Mg2C [Fm-3m], -1.5% biaxial strain in the (001) plane
functional: PBEsol
cell volume per atom: 12.9 Å3/atom

Ge5Si4C3 [Pm]
functional: PBEsol
cell volume per atom: 16.2 Å3/atom

Rh4Sb4SeS3 [R3]
functional: SevenNet-l3i5 (machine-learned potential)
cell volume per atom: 19.3 Å3/atom

Na3TaSe3Te [Cmc21]
functional: PET-OMat-S (machine-learned potential)
cell volume per atom: 28.5 Å3/atom

AlB2 [P6/mmm], +2% uniaxial strain along [11-20]
functional: r2SCAN+rVV10
cell volume per atom: 8.6 Å3/atom

WFe2AuN [P4/mmm]
functional: mBEEF
remark: not the ground state
cell volume per atom: 12.4 Å3/atom

NiSb4Te7 [P-3m1], at p = 4 GPa
functional: optPBE-vdW
cell volume per atom: 28.5 Å3/atom

KZr2PbO6 [C2/c]
functional: PBEsol
cell volume per atom: 17.6 Å3/atom